Calculations on a substitutional Zr impurity at the Y site (site 1 of 2) in LaY4In5 in P4/mmm (1 out of 16) with GGA-PBEsol yield a density of states within about 0.4 eV of the Fermi level of 0.635 states/eV per atom.

With HSE, we obtain for a substitutional Ir impurity at the Ru site (6-fold site) in Sc4Ru7Ge6 in Im-3m (1 out of 14) a density of states within about 0.4 eV of the Fermi level of 0.488 states/eV per atom.

With GGA-PBEsol, we obtain for a substitutional Zn impurity at the Fe site in τ4-FeAl3Si2 in Pbcn (1 out of 4) a density of states within about 0.4 eV of the Fermi level of 0.297 states/eV per atom.

With rev-vdW-DF2, we obtain for WTe2 in Pmn21 a density of states within about 0.4 eV of the Fermi level of 0.270 states/eV per atom.

With SCAN+rVV10, we obtain for a neutral W-site vacancy (next to 4 Mo and 4 W) in W3Mo4 in I4/mmm (supercell size: 35 atoms) a density of states within about 0.4 eV of the Fermi level of 0.533 states/eV per atom.

With HSE, we obtain for Lu substituting for In in InBi in P4/nmm (6.25% Lu) a density of states within about 0.4 eV of the Fermi level of 0.262 states/eV per atom.

Calculations on NbCo2Cu in Fm-3m with r2SCAN+rVV10 yield a density of states within about 0.4 eV of the Fermi level of 0.486 states/eV per atom.

With optB88-vdW, we obtain for a substitutional Al impurity at the Pt site in MgHfPtZn in F-43m (25% Al doping) a density of states within about 0.4 eV of the Fermi level of 0.354 states/eV per atom.

With BEEF-vdW, we obtain for Zn substituting for Cd in Y2CdGe2 in P4/mbm (1 in 6) a density of states within about 0.4 eV of the Fermi level of 0.322 states/eV per atom.

With TM, we obtain for Fe2HfSi2 in Pbcm a density of states within about 0.4 eV of the Fermi level of 0.591 states/eV per atom, a spin polarisation near the Fermi level of 0.02 % and a largest spin moment on one atom of 1.231 μB.

Calculations on a substitutional Fe impurity at the Cu site in RuCo2Cu in P4/mmm (1 out of 8) with GGA-PBEsol (remark: doubtful) yield a density of states within about 0.4 eV of the Fermi level of 1.290 states/eV per atom, a spin polarisation near the Fermi level of -26.54 %, a net spin moment of the cell of 32.03 μB and a largest spin moment on one atom of 1.735 μB.

With DFT-LDA, we obtain for Si substituting for C in TiMnGaC in P-6m2 (1 in 8) a density of states within about 0.4 eV of the Fermi level of 0.649 states/eV per atom, a spin polarisation near the Fermi level of 3.62 %, a net spin moment of the cell of 14.37 μB and a largest spin moment on one atom of 2.701 μB.

With r²SCAN, we obtain for a substitutional Sn impurity at the Mn site (next to 6 Te and 1 Ti) in Mn2TiCrTe6 in R3 (1 out of 8) a density of states within about 0.4 eV of the Fermi level of 0.455 states/eV per atom, a spin polarisation near the Fermi level of 7.56 %, a net spin moment of the cell of 7.227 μB and a largest spin moment on one atom of 4.313 μB.

With r²SCAN, we obtain for Sc3CoCu2 in P4/mmm a density of states within about 0.4 eV of the Fermi level of 0.599 states/eV per atom, a spin polarisation near the Fermi level of 7.24 % and a largest spin moment on one atom of 1.136 μB.

With r²SCAN, we obtain for Zr3VC2 in P6_3/mmc (remark: not the ground state) a density of states within about 0.4 eV of the Fermi level of 0.671 states/eV per atom, a spin polarisation near the Fermi level of -3.89 % and a largest spin moment on one atom of 1.933 μB.

With HISS, we obtain for a neutral interstitial Ar atom in Au7Ag2 in P-31m (supercell size: 27 atoms) (remark: doubtful) a density of states within about 0.4 eV of the Fermi level of 0.224 states/eV per atom.

With GGA-PBEsol, we obtain for a substitutional Sr impurity at the Ba site in BaAu4Bi in F-43m (25% Sr doping) a density of states within about 0.4 eV of the Fermi level of 0.320 states/eV per atom.

With r²SCAN, we obtain for a substitutional Y impurity at the La site in La2ScIr4Ga3 in C222 (1 out of 6) a density of states within about 0.4 eV of the Fermi level of 0.513 states/eV per atom.

Calculations on a substitutional Hf impurity at the Zr site (site 2 of 2) in Zr4GaC2P in P-6m2 (6.25% Hf doping) with GGA-PBEsol yield a density of states within about 0.4 eV of the Fermi level of 0.429 states/eV per atom.

Calculations on Ag2Cu in P-3m1 with BEEF-vdW yield a density of states within about 0.4 eV of the Fermi level of 0.277 states/eV per atom.

Calculations on a substitutional Cd impurity at the Ca site in Ca3InO in Pm-3m (1 out of 21) with r²SCAN yield a density of states within about 0.4 eV of the Fermi level of 0.422 states/eV per atom.

With r²SCAN, we obtain for a neutral Se-site vacancy (next to 2 Mo and 1 Ti) in TiMo2NbSe8 in Pmm2 (supercell size: 24 atoms) a density of states within about 0.4 eV of the Fermi level of 0.465 states/eV per atom.

Calculations on ScMnRuSi2 in I-4m2 with r2SCAN+rVV10 yield a density of states within about 0.4 eV of the Fermi level of 0.362 states/eV per atom, a spin polarisation near the Fermi level of 14.92 % and a largest spin moment on one atom of 2.941 μB.

Calculations on F substituting for C (6-fold site) in Nb2VCN2 in P3m1 (1 in 8) with GGA-PBEsol yield a density of states within about 0.4 eV of the Fermi level of 0.416 states/eV per atom.